Calculated properties

| compound | space group | case | functional | remark | result |
|---|---|---|---|---|---|
| CaMn2As2 | P-3m1 | +3% biaxial strain in the (0001) plane | PBEsol+DMFT | not the ground state | largest local d moment surviving at long times in the paramagnet 4.120 Bohr magnetons; maximum short-time (τ = 0) d-shell moment 4.192 Bohr magnetons |
| cubic NbRhSb | F-43m, cubic | - | PBEsol+DMFT | - | largest local d moment surviving at long times in the paramagnet 0.378 Bohr magnetons; maximum short-time (τ = 0) d-shell moment 1.791 Bohr magnetons; ratio of the quasiparticle effective mass to the band mass 1.195 |
| rhombohedral F6MnRh | R-3, rhombohedral | constrained to the CoRhF6 lattice | PBEsol+DMFT | - | largest local d moment surviving at long times in the paramagnet 3.887 Bohr magnetons; maximum short-time (τ = 0) d-shell moment 3.934 Bohr magnetons |
| ZrPd2Au | I4/mmm | - | PBEsol+DMFT | - | largest local d moment surviving at long times in the paramagnet 0.009 Bohr magnetons; maximum short-time (τ = 0) d-shell moment 0.726 Bohr magnetons; ratio of the quasiparticle effective mass to the band mass 1.006 |
| orthorhombic CN2VW2 | Amm2, orthorhombic | - | PBEsol+DMFT | - | largest local d moment surviving at long times in the paramagnet 0.100 Bohr magnetons; maximum short-time (τ = 0) d-shell moment 1.713 Bohr magnetons; ratio of the quasiparticle effective mass to the band mass 1.070 |
| TaNbWMo | I4/mmm | -1.5% biaxial strain in the (001) plane | PBEsol+DMFT | - | largest local d moment surviving at long times in the paramagnet 0.056 Bohr magnetons; maximum short-time (τ = 0) d-shell moment 1.735 Bohr magnetons; ratio of the quasiparticle effective mass to the band mass 1.044 |
| orthorhombic CLaTi | Pmmn, orthorhombic | - | PBEsol+DMFT | - | largest local d moment surviving at long times in the paramagnet 0.128 Bohr magnetons; maximum short-time (τ = 0) d-shell moment 1.533 Bohr magnetons; ratio of the quasiparticle effective mass to the band mass 1.067 |
| NiCu2Al | P4/mmm | - | PBEsol+DMFT | - | largest local d moment surviving at long times in the paramagnet 0.062 Bohr magnetons; maximum short-time (τ = 0) d-shell moment 0.944 Bohr magnetons; ratio of the quasiparticle effective mass to the band mass 1.161 |
| orthorhombic Ge6Ta2Ti | C222, orthorhombic | - | PBEsol+DMFT | - | largest local d moment surviving at long times in the paramagnet 0.076 Bohr magnetons; maximum short-time (τ = 0) d-shell moment 1.630 Bohr magnetons; ratio of the quasiparticle effective mass to the band mass 1.041 |
| TiNb | Pm-3m | - | PBEsol+DMFT | - | largest local d moment surviving at long times in the paramagnet 0.296 Bohr magnetons; maximum short-time (τ = 0) d-shell moment 1.792 Bohr magnetons; ratio of the quasiparticle effective mass to the band mass 1.208 |
| CuCd2As2O8 | P-1 | - | PBEsol+DMFT | - | largest local d moment surviving at long times in the paramagnet 0.853 Bohr magnetons; maximum short-time (τ = 0) d-shell moment 0.938 Bohr magnetons |
| MgLiAgTiSe4 | I-4 | - | PBEsol+DMFT | - | largest local d moment surviving at long times in the paramagnet 0.000 Bohr magnetons; maximum short-time (τ = 0) d-shell moment 1.478 Bohr magnetons |
| tetragonal Na2NiO2Se2Sr2 | I4/mmm, tetragonal | - | PBEsol+DMFT | - | largest local d moment surviving at long times in the paramagnet 1.842 Bohr magnetons; maximum short-time (τ = 0) d-shell moment 1.886 Bohr magnetons |
| tetragonal PdTa | P4/nmm, tetragonal | - | PBEsol+DMFT | - | largest local d moment surviving at long times in the paramagnet 0.000 Bohr magnetons; maximum short-time (τ = 0) d-shell moment 0.820 Bohr magnetons; ratio of the quasiparticle effective mass to the band mass 1.008 |
| ZrNi2As2 | P-3m1 | - | PBEsol+DMFT | - | largest local d moment surviving at long times in the paramagnet 0.074 Bohr magnetons; maximum short-time (τ = 0) d-shell moment 0.996 Bohr magnetons; ratio of the quasiparticle effective mass to the band mass 1.245 |
| TiVS4 | P2/m | - | PBEsol+DMFT | - | largest local d moment surviving at long times in the paramagnet 0.685 Bohr magnetons; maximum short-time (τ = 0) d-shell moment 1.870 Bohr magnetons; ratio of the quasiparticle effective mass to the band mass 1.503 |